DFT results

According to DFT (PBEsol), a (101̄0)-oriented slab of indium phosphide (thickness ≈ 10 Å) has an E_vac − E_F of 5.34 eV.
According to PBE+rVV10L, the (010) ZrTiSi₂ surface (Pmn2₁, orthorhombic) (thickness t = 6.7 Å) has an E_vac − E_F of 2.79 eV.
At the DFT (PBEsol) level, the (110) surface of IrO2 (Pa-3) (3.4 Å film) shows an E_vac − E_F of 5.07 eV.
According to DFT (LDA), a 2D slab of 3R-niobium disulfide (1-layer) has an E_vac − E_F of 6.29 eV.